DFT results

crystal	system	method	shortest Cu–Cu bond [angstrom]	upper end of the Cu–Cu bond-length range [angstrom]	d(Cu–C_ads) [angstrom]
adsorbate-free Cu (111) facet	surface Cu atom (bonded to 9 Cu, and to C of the adsorbate; 0.1 Å above the adsorbate-free surface's top heavy atom; one of 3 alike) beside intact adsorbed CH3, coverage 1.14 × 10¹⁴ cm⁻²	r2SCAN+rVV10	2.49	2.55	2.20